- N₂H₄ on Rh(111) with 7.9 preadsorbed NH per nm², in-plane cell area 1.01 nm²: r2SCAN+rVV10//rev-vdW-DF2 (remark: the same calculation in rev-vdW-DF2 missed its lab check on clean surfaces; the layer rearranges into a higher form than its reference, and a lower one may exist; the slab's lower magnetic state isn't used) binding energy to the surface (negative if bound) -0.75 eV, adsorption energy relative to that on the clean surface (positive = destabilized) 1.01 eV
- Ba2 Na1 O1 [Cmme], relaxed using the r2SCAN functional, a the shortest axis and b the longest: r2SCAN+SOC + Boltzmann transport with a constant relaxation time (remark: the same calculation in r2SCAN missed its lab check on Hall coefficients for a constant mean free path; without dispersion, so weakly bound layers or chains may lie too far apart) ordinary low-field Hall coefficient RH for B ∥ a at 295 K (negative for electrons) 5.81 ×10⁻¹⁰ m³/C, weak-field ordinary Hall coefficient at 295 K with the magnetic field along the b axis -6.81 ×10⁻¹⁰ m³/C, initial slope dρ_H/dB of the ordinary Hall resistivity at 295 K for B ∥ c (negative if electron-like) -6.46 ×10⁻¹⁰ m³/C, direction-averaged ordinary low-field Hall coefficient RH at 295 K (negative for electrons) -2.49 ×10⁻¹⁰ m³/C
- amorphous InGaZnO₄, O atom (bonded to 2 Ga and 1 Zn; 3.81 Å from the defect) at an O vacancy (charge 0; the missing O was bonded to 1 In and 3 Zn; nearest metals Zn at 1.6 Å, Zn at 1.8 Å, In at 1.9 Å, Zn at 2.5 Å and Ga at 3.3 Å): r2SCAN (remark: not checked against measurements; a learned potential made the glass; with the core hole its sign may differ) initial-state O 1s core-level binding energy shift relative to the O average in the defect-free film 0.03 eV, O 1s binding energy shift in the initial-state approximation, relative to the same atom without the defect -0.01 eV
- the reaction Ti(CH3CH(CH3)O)4(g) + 2 SiH3N(CH3)2(g) → TiSi2(s) + 4 CH3C(CH3)O(g) + 2 CH3NCH2(g) + 6 H2(g): RPBE//rev-vdW-DF2 (remark: this method missed its lab check, putting depositions too far uphill) electronic energy of reaction 6.77 eV, reaction free energy ΔG(T = 200 °C, pi = 1 bar for each gas) -0.42 eV, reaction free energy ΔG(T = 300 °C, pi = 1 bar for each gas) -1.67 eV, reaction free energy ΔG(T = 400 °C, pi = 1 bar for each gas) -2.93 eV
- amorphous HfO₂ surface with an OH density of 6.7 nm⁻², reaction Hf(NMe2)4 → Hf(NMe2)3* + NMe2* (Hf(NMe2)4 = tetrakis(dimethylamido)hafnium), A = 1.19 nm², P = 10 Pa: transition-state theory on rev-vdW-DF2//r2SCAN+rVV10 (remark: this method missed its lab check on sticking probabilities; includes a rearrangement of the surface; one patch of a glass that a learned potential made; with estimated vibrations) lg(k/s⁻¹) for the reaction starting from the adsorbed state, 250 °C 10.4
- reaction cyclo[CH(SiH)CHCHCHCH]* → cyclo[CH(Si)CHCHCHCH]* + H* on Si-terminated hexagonal MoSi2(10-11): harmonic transition-state theory on optB88-vdW//rev-vdW-DF2 (remark: the same calculation in rev-vdW-DF2 missed its lab check on barriers) log10 k_fwd (s⁻¹) at 200 °C 11.4, log10 k_fwd (s⁻¹) at 300 °C 11.7, log10 k_fwd (s⁻¹) at 400 °C 11.8, log10 of the site-normalized backward rate constant in s⁻¹ at unit coverages, 300 °C 7.6
- ZrN [Fm-3m], Pt on N's site: RPBE on r2SCAN geometries (remark: not checked against measurements) defect formation energy of dissolved Pt, chemical potentials set by bulk Pt and N₂ 4.93 eV
- amorphous Ga₂O₃, Ga atom (neighbours O at 1.89, 1.94, 1.95 and 2.05 Å; H at 1.62 Å; nearest metal Ga at 2.73 Å; 1.62 Å from the defect) at interstitial H (charge -1; as H on metal; nearest metals Ga at 1.6 Å, Ga at 2.0 Å, Ga at 2.7 Å, Ga at 2.8 Å and Ga at 3.2 Å): r2SCAN ΔSCF (remark: not checked against measurements; a learned potential made the glass; usually not the lowest form at this charge; without the cell's charged background, about 0.2 eV higher per unit of positive charge) Ga 2p core-level binding energy shift relative to the Ga average in the defect-free film -0.19 eV
- α-cristobalite SiO₂(101) with an F coverage of 4.9 nm⁻², reaction Si* + F* + SiCl4(g) → SiCl* + SiFCl3(g) at a top Si atom (originally bonded to 3 O and 1 F), surface area of 1.63 nm² per cell: ωB97M-V//r2SCAN+rVV10 (remark: not checked against measurements) reaction energy of the ligand's uptake -0.02 eV
- a free-standing (011) film of 8 cation layers cut from polar orthorhombic (Pca21) ZrO2, polar axis c, at -3% biaxial strain, with 1 × (OH⁻ added on the positive face and H⁺ added on the negative face) per 36 Å² cell: r2SCAN+rVV10 (remark: not checked against measurements) ΔE_bulk of the parent crystal at the same strain vs. the strain-free m-phase (P21/c) 107.6 meV per cation
- iridium (Ir) [Fm-3m], (11 -1 1)-oriented surface, vicinal to (100), no surface reconstruction: RPBE on rescaled PBEsol geometries (remark: not checked against measurements) E_surf 2.7 J/m²
- niobium disilicide (NbSi₂) [P6₄22], (10-11) surface, outer planes as cut: Si/Si/Si/Si at depths of 0.0/0.6/0.7/1.3 Å: rev-vdW-DF2 (remark: not checked against measurements) E_surf (at mid-range chemical potentials) 2.2 J/m², E_surf (Si-poor limit) 2.4 J/m², E_surf (Si-rich limit) 2.1 J/m²
- gaseous BBr3(SMe2), name: tribromo(dimethyl sulfide)boron: PBE0-D3(BJ)//ωB97X-D3(BJ) (remark: not checked against measurements; DFT may falsely share the charge between the ion's pieces) adiabatic IE to a weakly bound cationic complex of fragments 8.80 eV
- (2×1) phase of Cl-covered Si(001), reaction Ge2H6(g) + Cl* → GeH3* + GeH3Cl(g) (exchange with a surface group; the two bonds swap partners) at a surface Si atom, A = 2.36 nm² per surface cell: HSE06-D3(BJ)//r2SCAN+rVV10 (remark: not checked against measurements; includes a rearrangement after desorption) max(Ej − Ei) over all states i and later states j of the reaction path, including the desorbed state 2.37 eV
- SiGe (F-43m) with Bi on 3.12% of the Si sites (7.3×10²⁰ cm⁻³), ordered alloy, periodic array of neutral dopants, at the undoped r2SCAN lattice, no spin-orbit coupling: HSE06 on r2SCAN geometries (remark: not checked against measurements) doping-induced shift of the lowest level of the split conduction band edge -0.088 eV, spectral weight of the lowest CBM-derived level 87 %, shift of the second-lowest split CBM level upon doping 0.079 eV, spectral weight of the second-lowest level of the split conduction band edge 8 %
- tetragonal (P4mm) BaTiO₃(001) sandwiched between RuO₂-terminated SrRuO₃(001) electrodes under short-circuit conditions, single-domain BaO-terminated slab, 17 cation layers thick, cubic perovskite SrRuO₃ constrained to the slab's in-plane lattice, abrupt contacts: LDA on r2SCAN+rVV10 geometries (remark: the same calculation in HSE06 missed its lab check; sensitive to spin; a band edge may be pinned at the Fermi level) EC − EF at the interface that the polarisation points away from 0.74 eV, electron barrier height for polarization directed toward the interface 0.05 eV, hole Schottky barrier height with polarization pointing away from the interface 1.02 eV, hole Schottky barrier height with polarization pointing toward the interface 1.70 eV
- MoF₆* → MoF₅* + F* on Mo(110) already carrying 5.3 × 10¹⁴ H adatoms/cm², in-plane cell area 1.12 nm²: optB88-vdW//rev-vdW-DF2 (remark: the same calculation in rev-vdW-DF2 missed its lab check on clean surfaces' barriers; any barrier to entering the layer is left out; DFT didn't follow the whole path; the saddle is mainly another motion than the bond's breaking; further bonds break past the saddle) ETS relative to the gas-phase reactant -2.39 eV
- shorted capacitor of monoclinic (P21/c) HfO2 (001) between Si-ended CoSi2(001) electrodes, 8 cation planes thick, clamped to the polar phase's lattice, twofold axis a along the polar phase's long axis, fluorite-type CoSi2 strained to fit the film, abrupt single-domain model: r2SCAN+rVV10 (remark: not checked against measurements) algebraically smaller principal strain of the electrode made commensurate with the film (compression negative) -5.6 %, maximum principal strain of the electrode matched to the film (tensile positive) -1.6 %
- TiHNF(ads) → TiHN(ads) + F(ads) on TiN(100) with mixed N/Ti termination: rev-vdW-DF2 Ti-F separation at the saddle point for the dissociating bond 3.52 Å, abs(ν_imag) at the TS, rigid slab 145 cm^-1, Bader charge on the adsorbate in the transition state (net) -0.99 e, ZPVE correction to the forward barrier height -0.02 eV
- the reaction CH3O* → HCHO* + H* on Si-terminated ZrSi2(021) (axes c < a < b): harmonic transition-state theory on r2SCAN+rVV10//rev-vdW-DF2 (remark: the same calculation in rev-vdW-DF2 missed its lab check on barriers) log10 k_fwd (s⁻¹) at 200 °C -4.6, log10 k_fwd (s⁻¹) at 300 °C -1.7, log10 k_fwd (s⁻¹) at 400 °C 0.3, log10 of the site-normalized backward rate constant in s⁻¹ at unit coverages, 300 °C 1.5
- gas-phase dissociation Pd(allyl)H → Pd(allyl) + H: ωB97M-V//ωB97X-D3(BJ) (remark: not checked against measurements) bond dissociation energy at 0 K 2.67 eV
- the gas-phase dissociative ionization e⁻ + W(CO)5(NH3) → W(CO)4(NH3)⁺ + CO + 2 e⁻: r2SCAN-D4//ωB97X-D3(BJ) (remark: not checked against measurements) 0 K thermochemical threshold energy 9.51 eV
- aqueous-phase attack of the NH₂O⁻ ion that cleaves the Si–N bond of Si(NH₂)₂F-NHSiH₃ (a cluster representing silicon nitride), 3 additional explicit water molecules, 1 M etchant, associative mechanism: ωB97M-V/SMD//B3LYP-D4 (remark: this method missed its lab check; probably overstates the barrier, as another protonated group would leave first; ωB97M-V's Si-N barriers are far below those from measured etch rates) electronic part (gas phase) of the Gibbs activation barrier at 25 °C 15.3 kJ mol⁻¹, contribution of implicit solvation to the free energy of activation at 25 °C 45.1 kJ mol⁻¹, zero-point correction to the Gibbs free energy barrier at 25 °C -4.9 kJ mol⁻¹, thermal enthalpy term in the activation free energy at 25 °C -1.1 kJ mol⁻¹, −TΔS‡ at 25 °C 4.1 kJ mol⁻¹
- hexagonal boron nitride, interstitial Ni atom (Niᵢ): HSE06 (remark: a lower state may be missing; a charge may not be stable; this method missed its lab check) q_min (lowest stable charge state) -2 e
- c-indium(III) oxide, Ga-vacancy pair (Ga_In–Vac_In), charge 0, spin 1/2, on the In site with 6 O at a mean 2.19 Å and the In site with 6 O at a mean 2.19 Å, about C1 symmetry, nucleus: O with 1 O at 1.31 Å and 2 In at 2.44 to 2.47 Å, 1.31 Å from the atom with the most spin: HSE06 isotropic ¹⁷O hyperfine constant A_iso -48.0 MHz, ¹⁷O axial hyperfine parameter b with A∥ = a + 2b -81.5 MHz, net unpaired spin inside the atomic Voronoi polyhedron 0.462 electrons, s contribution to the site's PAW-sphere spin magnetisation 0.009 electrons, p-projected spin magnetization within the atom's PAW sphere 0.385 electrons
- clean (110) surface of RuAl, C atom (in C2H5Zn; bonded to 2 H, C and Zn) of reacted ZnEt2 (split into C2H5Zn (on Ru) and C2H5 (on Ru)), coverage 1.00 × 10¹⁴ cm⁻²: r2SCAN+rVV10 (remark: other products may be lower) bond length d(C-H) 1.09 Å, d(C–C) 1.53 Å, bond length d(C-Zn) 1.96 Å, vertical distance above the highest heavy atom of the adsorbate-free surface 3.9 Å
- rutile TiO₂ with 2 Sc_Ti and 2 H_i per 8-f.u. cell, minimum-energy configuration among those examined, symmetry P1, at zero applied stress: r2SCAN+rVV10 (remark: not checked against measurements) O contribution to the valence band maximum 0.96, Ti character of the CBM 0.93, O character of the CBM 0.05
- isolated Cl adatom on clean β-Mo₂N(001): RPBE (remark: not checked against measurements) adsorption energy referenced to the isolated gas-phase atom (negative if bound) -3.571 eV
- polar orthorhombic (Pca21) HfO2 with Ti on 12.5% of the cation sites, (001) film at -2% biaxial strain, one quasi-random Hf28Ti4O64 cell, single domain, axis 1 the long one and 3 along the polarization as counted from fluorite: r2SCAN (remark: not checked against measurements) stiffness tensor element c11 439 GPa, stiffness tensor element c22 418 GPa, stiffness tensor element c33 428 GPa, stiffness tensor element c23 149 GPa, stiffness tensor element c13 124 GPa, stiffness tensor element c12 182 GPa
- rock salt AlN with La on 4.17% of the cation sites, stress-free, one quasi-random Al46La2N48 cell: HSE06 on r2SCAN+rVV10 geometries (remark: the same calculation in r2SCAN+rVV10 missed its lab check) energy relative to the wurtzite-type (B4) structure 417.7 meV per formula unit
- Heusler MgNi₂In: PBEsol length of lattice vector a 6.0974 Å; vs measured: a = 6.167 Å (Cu2MnAl type)
- gaseous Si(SiH3)F⁻, doublet, anion of: fluoro(silyl)silicon: ωB97X-D3(BJ) zero-point energy EZP 0.702 eV, minimum harmonic frequency ω_min 124 cm^-1, maximum harmonic vibrational wavenumber 2105 cm^-1